Calculations on BeAg2GeSe4 in I-4 with HSE06 yield a volume of 23.1 Å³/atom.

With LAK, we obtain for Tl2SBr6 in Fm-3m a volume of 31.5 Å³/atom.

With r2SCAN, we obtain for GaAlIn2As4 in P2/m a volume of 21.3 Å³/atom.

Calculations on LiZrRuP in F-43m with SCAN+rVV10 yield a volume of 14.0 Å³/atom.

Calculations on Li2BaSnO4 in I-42m with rigid-ion Morse (force field) yield a volume of 13.9 Å³/atom.

With PBEsol, we obtain for HfZnIn in P63/mmc a volume of 18.6 Å³/atom.

Calculations on NaLiCdTiO4 in I-4 with SevenNet-l3i5+D3(BJ) (machine-learned potential) yield a volume of 13.5 Å³/atom.

With AM05, we obtain for NaAuCdS2 in P3m1 a volume of 22.3 Å³/atom.

With PBEsol, we obtain for W6MoRh in Cmmm a volume of 15.4 Å³/atom.

With AM05, we obtain for AgSnGaF6 in P312 (10 GPa) a volume of 13.2 Å³/atom.

Calculations on FrAgHgS2 in I-4m2 with PBEsol yield a volume of 26.1 Å³/atom.

With vdW-DF3-opt2, we obtain for double half-Heusler Ti2Ni2InSb a volume of 17.1 Å³/atom.